Computed values

crystal & space group & system & method & result \\
\hline
calcium bismuth fluoride (CaBi$_2$F$_8$) & - & (100) film, ca. 8 Å thick, in the ordered crystal's own setting, outermost F sites occupied by H & PBEsol & vertical distance between the top and bottom atoms 8.142 Å; minimum distance d$_{min}$ from a substitution site to any atom in the rest of the slab 1.909 Å \\
Cd3Zn13Au2Se12Te6 & P1 & far pair & HSE06 & calculated largest energy gap near the Fermi level 1.333 eV; calculated energy separation between the highest filled and lowest empty states 0.000 eV \\
Zr6AlGa2N3 & C2/m & - & PET-OMat-S (machine-learned potential) & bulk elastic modulus 126 GPa \\
rhombohedral ordered Zr$_{0.25}$Ti$_{0.75}$Se$_2$ & R-3m & sheet, 1 ML & r2SCAN+D3(BJ) & formation energy per atom -1.26 eV atom⁻¹ \\